[r²SCAN+rVV10] clean Ga-adatom GaN(000-1)-(2×2) surface, reaction Zn(C2H5)2(g) → ZnC2H5* + C2H5* (dissociative adsorption; ZnC2H5 goes to the N rest atom and C2H5 to the Ga adatom) at an adatom and the nearest rest atom (bare Ga and bare N), surface cell area 1.05 nm²: new Zn-N bond length in the product = 1.85 Å, new C-Ga bond length in the product = 1.96 Å
[rev-vdW-DF2] subsurface interstitial H under the Si-terminated Mo3Si(110) surface, the most weakly bound atom of an adsorbed layer of 10.3 H atoms/nm² (7 per cell), with the others left on the surface, most stable site 2.15 to 4.3 Å deep: greatest distance moved by a host atom under the combined influence of the cell's H atoms = 0.22 Å, host-lattice strain energy per cell due to all H atoms = 0.82 eV
[hybrid DFT (HSE06)] beta-Ga2O3 in C2/m, Be on Ga's site next to Si on Ga's site, in its lowest form at each charge (remark: not checked against measurements): hydrostatic strain-induced shift in formation energy for charge state q = 0 at ΔV/V = -1.5% = -218 meV, hydrostatic strain-induced shift in formation energy for charge state q = 0 at ΔV/V = +1.5% = 207 meV, ΔE_form (-2% biaxial strain, (001) plane, q = 0) = -355 meV, ΔE_form (+2% biaxial strain, (001) plane, q = 0) = 329 meV, formation energy change ΔE_form of the defect in charge state 0 (uniaxial stress ∥ [100], -1% strain) = -15 meV, formation energy change ΔE_form of the defect in charge state 0 (uniaxial stress ∥ [100], +1% strain) = 12 meV
[HISS] F added to a regular Si-Si bond near the interface of SiO2 on unstrained Si0.5Ge0.5(001), within Si0.5Ge0.5, 0.7 Å from interface no. 2 (remark: one site in one model; the passivant doesn't stay bonded at the defect; the same calculation in HSE06 missed its lab check): trap energy ET − EV for the +1/-1 transition, with respect to the Si0.5Ge0.5 valence band = 0.65 eV
[DFT-PBEsol] ZrO2:(La,V) in the polar Pca2₁ phase, on 9.38% and 9.38% of cation sites respectively, mechanically free, single Zr26La3V3O64 SQS, monodomain, long axis as 1, polarization as 3, sign of P taken from the fluorite reference (remark: not checked against measurements; the polar phase is strongly distorted): stiffness coefficient C44 = 56 GPa, stiffness coefficient C55 = 32 GPa, stiffness coefficient C66 = 61 GPa
[ωB97M-V//r²SCAN+rVV10] InP (110) surface, otherwise clean, reaction CH3* + H* → CH4(g) (recombinative desorption) at two bonded surface atoms (In-CH3 and P-H), surface cell area 1.47 nm² (remark: not checked against measurements): reaction energy ΔEr to the isolated products = -0.01 eV, energy change of reaction up to the adsorbed products = -0.26 eV, energy needed to release the adsorbed product into the gas phase = 0.25 eV
[r²SCAN+rVV10//rev-vdW-DF2] Si3H8 adsorbed on Si-terminated tetragonal MoSi2(112) precovered with 5.6 I per nm², 1.24 nm² cell (remark: the same calculation in rev-vdW-DF2 missed its lab check on clean surfaces; the surface itself rearranges; the search may have missed a lower arrangement of the layer): ΔE_ads (negative for stable adsorption) = -0.46 eV, adsorption energy relative to that on the clean surface (positive = destabilized) = 0.07 eV
[RPBE on rescaled r²SCAN geometries] NbAs in I41md, #109, substrate-free layer, 1.73 nm thick, parallel to the (100) plane, 10 atomic layers thick, [010] transport direction, T = 300 K (remark: not checked against measurements; functionals differ widely on its moments; very sensitive to the Fermi level): ballistic conductance per width G/W at -0.2 eV relative to the Fermi level = 6.87 G₀/nm, ballistic conductance per width G/W at -0.1 eV relative to the Fermi level = 5.48 G₀/nm, ballistic conductance per width G/W at +0.1 eV relative to the Fermi level = 4.11 G₀/nm, ballistic conductance per width G/W at +0.2 eV relative to the Fermi level = 4.25 G₀/nm
[DFT-PBEsol] volume diffusion of indium in rhodium (remark: the same calculation in r2SCAN missed its lab check): excess energy of In on a substitutional site over the most favorable In configuration there = 0.00 eV, excess energy of the In_Rh–V_Rh defect complex over the most favorable In state there = 1.75 eV
[RPBE at r²SCAN's lattice] zincblende GaAs in F-43m, #216, nitrogen interstitial defect (N_i), charge 0, C2v symmetry, local vibrational mode: the 3rd highest of 3, mostly of atoms other than the defect's N (remark: may lie within the host's longitudinal optical band): harmonic vibrational frequency (64-site supercell, single k-point) = 286 cm⁻¹
[HSE06 on r²SCAN geometries] a-InZnO (In:Zn = 1:2), O atom (bonded to 2 In and 2 Zn; 3.85 Å from the defect) at interstitial H (charge -1; as H on metal; nearest metals Zn at 1.7 Å, Zn at 1.8 Å, In at 2.9 Å, Zn at 3.0 Å and Zn at 3.2 Å) (remark: such values missed their lab check; a learned potential made the glass; usually not the lowest form at this charge): C_Q (e²qQ/h) of ¹⁷O = 1.47 MHz
[PBEsol ΔSCF on r²SCAN+rVV10 geometries] OH-terminated amorphous SiO2 (4.1 OH nm⁻²), C atom (in a molecule with no bond to the surface; bonded to 3 H and N) of intact adsorbed HNEtMe, at a coverage of 0.69/nm² (remark: its lab check passed, but had no case like this; one small patch, and a learned potential made the glass; the surface is metastable, as it has a lower form; at best metastable, as a reacted form is lower): C 1s binding energy (referenced to the vacuum level of the adsorbate-free surface, calibrated to one measured line) = 291.36 eV
[r²SCAN molecular dynamics] (2×1) O overlayer of 0.5 ML coverage on Mo(110), O in threefold hollows, one impact of a neutral 50 eV Ar atom, perpendicular impact 0.1 Å from the topmost atom (O), trajectory 0.10 Å from O at +1.1 Å relative to the top and 1.65 Å from Mo at the top, substrate T = 0 K, depth referenced to the highest host atom, negative values above it (remark: one trajectory, not a mean): projectile depth in the 36.9 fs snapshot = -1.15 Å, projectile depth in the 70.3 fs snapshot = -1.68 Å, projectile depth in the 93.5 fs snapshot = -2.29 Å, projectile depth in the 115.3 fs snapshot = -2.89 Å, projectile depth in the 138.9 fs snapshot = -3.55 Å
[HSE06//r²SCAN+rVV10] β-Si3N4(10-10) with 4.5 NH2 and 4.5 NH per nm², in which Cl has replaced 1.5 NH2 per nm², surface unit cell of 1.32 nm²: vacuum-referenced VBM of the slab's upper half = -5.96 eV, lowest unoccupied eigenvalue of the upper half of the slab, aligned to the vacuum level = -0.91 eV
[DFT (r2SCAN)] ZnS in F-43m, #216: unit cell dimension a = 5.393 Å; vs experiment: a = 5.43 Å (zinc blende)
[r²SCAN+rVV10] ordered Mg0.5Zn0.5Se in P-4m2, #115, molybdenum-on-magnesium substitution (Mo_Mg), ordered phase of the alloy (remark: the spin is unsure): number of unpaired electrons per defect of charge +2 = 2, number of unpaired electrons per defect of charge +1 = 3, number of unpaired electrons per defect of charge -1 = 5, local magnetic moment on the Mo atom in charge state +2, within its PAW sphere = 1.66 Bohr magnetons, local magnetic moment on the Mo atom in charge state +1, within its PAW sphere = 2.42 Bohr magnetons, local magnetic moment on the Mo atom in charge state -1, within its PAW sphere = 3.64 Bohr magnetons